compound, space group, system, functional, remark, result
ZrHfO₄, "Cmmm, No. 65", Er replacing Zr (Er_Zr), DFT-HSE06, -, "distance from the Er atom to its nearest neighbour, O (charge +1) 2.10 Å; displacement of the Er atom from the lattice site (charge +1) 0.38 Å; distance from the Er atom to its nearest neighbour, O (charge -1) 2.22 Å; displacement of the Er atom from the lattice site (charge -1) 0.01 Å"
ordered inverse spinel SnZn₂O₄, "P4₁22, No. 91", "Er replacing Zn (Er_Zn), Wyckoff position 4c, coordinated by 4 O at an average distance of 1.99 Å", DD-RSH-CAM, -, "distance from the Er atom to its nearest neighbour, O (charge +1) 2.10 Å; displacement of the Er atom from the lattice site (charge +1) 0.01 Å"
anatase TiO2, I41/amd, Er on Ti's site, DD-RSH-CAM, this charge state isn't settled, "distance from the Er atom to its nearest neighbour, O (charge -1) 2.13 Å; displacement of the Er atom from the lattice site (charge -1) 0.00 Å"
bixbyite diindium trioxide, -, "Er dopant on an In site, Wyckoff 24d, CN = 6 (O), d_avg = 2.19 Å", DFT-HSE06, this charge state isn't settled, "distance from the Er atom to its nearest neighbour, O (charge +2) 2.19 Å; displacement of the Er atom from the lattice site (charge +2) 0.20 Å; distance from the Er atom to its nearest neighbour, O (charge 0) 2.20 Å; displacement of the Er atom from the lattice site (charge 0) 0.01 Å"